Simulation summary

* BiSbTe₃, 2D sheet: DFT (PBEsol) unit-cell edge length a 4.277 Å, b lattice parameter 7.438 Å, mean NN distance 3.017 Å, thickness d from the bottommost to the topmost atom 7.460 Å, shortest Te–neighbor distance in the first coordination shell 2.954 Å, first-shell Te bond distance (max.) 3.200 Å
* W₆Mo [Fmmm], uniaxial strain ε = -0.75% along [010]: DFT (PBEsol) unit-cell edge length a 3.154 Å, b lattice parameter 4.416 Å, c lattice constant 31.30 Å, ρ_calc 18.27 g/cm³, mean NN distance 2.713 Å, shortest W–neighbor distance in the first coordination shell 2.713 Å
* ScGe₂SbTe₅ [P3m1], uniaxial strain ε = +2.4% along [112̄0]: rev-vdW-DF2 unit-cell edge length a 4.222 Å, c lattice constant 16.94 Å, ρ_calc 5.947 g/cm³, mean NN distance 2.918 Å, shortest Te–neighbor distance in the first coordination shell 2.885 Å, first-shell Te bond distance (max.) 3.275 Å
* ordered Ba₀.₅Sr₀.₅Si₂ [I4̄m2], (001) biaxial strain, ε = -1.5%: DFT (PBEsol) unit-cell edge length a 4.430 Å, c lattice constant 14.00 Å, ρ_calc 4.079 g/cm³, mean NN distance 2.632 Å, shortest Si–neighbor distance in the first coordination shell 2.309 Å, first-shell Si bond distance (max.) 2.499 Å